First-principles data

InGaP2 in R3m, temperature: 300 / Boltzmann equation in PET-MAD, on a structure that the potential relaxed and DFT didn't / Tr(κL)/3 at 300 K (BTE, ML interatomic potential): 32.92 W/m-K / MLIP-BTE lattice thermal conductivity κL in the best-conducting direction at 300 K: 34.82 W/m-K / lattice thermal conductivity along the least conductive direction at 300 K (BTE, machine-learned potential): 29.14 W/m-K / lattice thermal conductivity anisotropy ratio κ_max/κ_min at 300 K (BTE, machine-learned potential): 1.20 / κL,avg (300 K, isotopically pure, BTE, MLIP): 33.58 W/m-K / phonon ⟨Γ/ω⟩ at 300 K (MLIP, BTE): 0.60 %
Zn3BeSe4 in P-43m, temperature: 300 / Boltzmann equation in PET-MAD, on a structure that the potential relaxed and DFT didn't / Tr(κL)/3 at 300 K (BTE, ML interatomic potential): 17.95 W/m-K / MLIP-BTE lattice thermal conductivity κL in the best-conducting direction at 300 K: 17.95 W/m-K / lattice thermal conductivity along the least conductive direction at 300 K (BTE, machine-learned potential): 17.95 W/m-K / lattice thermal conductivity anisotropy ratio κ_max/κ_min at 300 K (BTE, machine-learned potential): 1.00 / κL,avg (300 K, isotopically pure, BTE, MLIP): 19.39 W/m-K / phonon ⟨Γ/ω⟩ at 300 K (MLIP, BTE): 0.62 %
BaCu6O4 in P21/c, temperature: 300 / Boltzmann equation in PET-MAD, on a structure that the potential relaxed and DFT didn't / Tr(κL)/3 at 300 K (BTE, ML interatomic potential): 0.83 W/m-K / MLIP-BTE lattice thermal conductivity κL in the best-conducting direction at 300 K: 0.92 W/m-K / lattice thermal conductivity along the least conductive direction at 300 K (BTE, machine-learned potential): 0.71 W/m-K / lattice thermal conductivity anisotropy ratio κ_max/κ_min at 300 K (BTE, machine-learned potential): 1.29 / κL,avg (300 K, isotopically pure, BTE, MLIP): 0.83 W/m-K / phonon ⟨Γ/ω⟩ at 300 K (MLIP, BTE): 3.71 %
Cs3MnO3 in P-1, temperature: 300 / Boltzmann equation in PET-OMat, on a structure that the potential relaxed and DFT didn't / Tr(κL)/3 at 300 K (BTE, ML interatomic potential): 0.58 W/m-K / MLIP-BTE lattice thermal conductivity κL in the best-conducting direction at 300 K: 0.72 W/m-K / lattice thermal conductivity along the least conductive direction at 300 K (BTE, machine-learned potential): 0.40 W/m-K / lattice thermal conductivity anisotropy ratio κ_max/κ_min at 300 K (BTE, machine-learned potential): 1.79 / κL,avg (300 K, isotopically pure, BTE, MLIP): 0.58 W/m-K / phonon ⟨Γ/ω⟩ at 300 K (MLIP, BTE): 7.80 %
Be4S5 in C2/c, temperature: 300 / Boltzmann equation in PET-MAD, on a structure that the potential relaxed and DFT didn't / Tr(κL)/3 at 300 K (BTE, ML interatomic potential): 48.73 W/m-K / MLIP-BTE lattice thermal conductivity κL in the best-conducting direction at 300 K: 56.44 W/m-K / lattice thermal conductivity along the least conductive direction at 300 K (BTE, machine-learned potential): 35.47 W/m-K / lattice thermal conductivity anisotropy ratio κ_max/κ_min at 300 K (BTE, machine-learned potential): 1.59 / κL,avg (300 K, isotopically pure, BTE, MLIP): 50.98 W/m-K / phonon ⟨Γ/ω⟩ at 300 K (MLIP, BTE): 0.40 %
Ir2GeP4S in C2/m, temperature: 300 / Boltzmann equation in PET-MAD, on a structure that the potential relaxed and DFT didn't / Tr(κL)/3 at 300 K (BTE, ML interatomic potential): 20.10 W/m-K / MLIP-BTE lattice thermal conductivity κL in the best-conducting direction at 300 K: 21.97 W/m-K / lattice thermal conductivity along the least conductive direction at 300 K (BTE, machine-learned potential): 18.55 W/m-K / lattice thermal conductivity anisotropy ratio κ_max/κ_min at 300 K (BTE, machine-learned potential): 1.18 / κL,avg (300 K, isotopically pure, BTE, MLIP): 20.33 W/m-K / phonon ⟨Γ/ω⟩ at 300 K (MLIP, BTE): 0.63 %
La2Hf2O5S2 in I4/mmm, temperature: 300 / Boltzmann equation in PET-MAD, on a structure that the potential relaxed and DFT didn't / Tr(κL)/3 at 300 K (BTE, ML interatomic potential): 8.25 W/m-K / MLIP-BTE lattice thermal conductivity κL in the best-conducting direction at 300 K: 10.31 W/m-K / lattice thermal conductivity along the least conductive direction at 300 K (BTE, machine-learned potential): 4.15 W/m-K / lattice thermal conductivity anisotropy ratio κ_max/κ_min at 300 K (BTE, machine-learned potential): 2.49 / κL,avg (300 K, isotopically pure, BTE, MLIP): 8.28 W/m-K / phonon ⟨Γ/ω⟩ at 300 K (MLIP, BTE): 1.80 %
ZnF2 (zinc fluoride) in Pa-3, temperature: 300 / Boltzmann equation in PET-MAD, on a structure that the potential relaxed and DFT didn't / Tr(κL)/3 at 300 K (BTE, ML interatomic potential): 4.65 W/m-K / MLIP-BTE lattice thermal conductivity κL in the best-conducting direction at 300 K: 4.65 W/m-K / lattice thermal conductivity along the least conductive direction at 300 K (BTE, machine-learned potential): 4.65 W/m-K / lattice thermal conductivity anisotropy ratio κ_max/κ_min at 300 K (BTE, machine-learned potential): 1.00 / κL,avg (300 K, isotopically pure, BTE, MLIP): 4.69 W/m-K / phonon ⟨Γ/ω⟩ at 300 K (MLIP, BTE): 4.15 %
MgTa2O6 in P42/mnm, temperature: 300 / Boltzmann equation in PET-MAD, on a structure that the potential relaxed and DFT didn't / Tr(κL)/3 at 300 K (BTE, ML interatomic potential): 3.74 W/m-K / MLIP-BTE lattice thermal conductivity κL in the best-conducting direction at 300 K: 3.81 W/m-K / lattice thermal conductivity along the least conductive direction at 300 K (BTE, machine-learned potential): 3.70 W/m-K / lattice thermal conductivity anisotropy ratio κ_max/κ_min at 300 K (BTE, machine-learned potential): 1.03 / κL,avg (300 K, isotopically pure, BTE, MLIP): 3.75 W/m-K / phonon ⟨Γ/ω⟩ at 300 K (MLIP, BTE): 5.27 %
LiCrO2 (lithium chromium oxide) in R-3m, temperature: 300 / Boltzmann equation in PET-OMat, on a structure that the potential relaxed and DFT didn't / Tr(κL)/3 at 300 K (BTE, ML interatomic potential): 7.93 W/m-K / MLIP-BTE lattice thermal conductivity κL in the best-conducting direction at 300 K: 10.12 W/m-K / lattice thermal conductivity along the least conductive direction at 300 K (BTE, machine-learned potential): 3.54 W/m-K / lattice thermal conductivity anisotropy ratio κ_max/κ_min at 300 K (BTE, machine-learned potential): 2.86 / κL,avg (300 K, isotopically pure, BTE, MLIP): 8.01 W/m-K / phonon ⟨Γ/ω⟩ at 300 K (MLIP, BTE): 4.35 %
AuAlSn2As4 in I-4, temperature: 300 / Boltzmann equation in PET-MAD, on a structure that the potential relaxed and DFT didn't / Tr(κL)/3 at 300 K (BTE, ML interatomic potential): 1.72 W/m-K / MLIP-BTE lattice thermal conductivity κL in the best-conducting direction at 300 K: 1.87 W/m-K / lattice thermal conductivity along the least conductive direction at 300 K (BTE, machine-learned potential): 1.42 W/m-K / lattice thermal conductivity anisotropy ratio κ_max/κ_min at 300 K (BTE, machine-learned potential): 1.32 / κL,avg (300 K, isotopically pure, BTE, MLIP): 1.73 W/m-K / phonon ⟨Γ/ω⟩ at 300 K (MLIP, BTE): 3.18 %
Ba3AlN3 in P63/m, temperature: 300 / Boltzmann equation in PET-MAD, on a structure that the potential relaxed and DFT didn't / Tr(κL)/3 at 300 K (BTE, ML interatomic potential): 2.03 W/m-K / MLIP-BTE lattice thermal conductivity κL in the best-conducting direction at 300 K: 2.91 W/m-K / lattice thermal conductivity along the least conductive direction at 300 K (BTE, machine-learned potential): 1.60 W/m-K / lattice thermal conductivity anisotropy ratio κ_max/κ_min at 300 K (BTE, machine-learned potential): 1.82 / κL,avg (300 K, isotopically pure, BTE, MLIP): 2.04 W/m-K / phonon ⟨Γ/ω⟩ at 300 K (MLIP, BTE): 3.89 %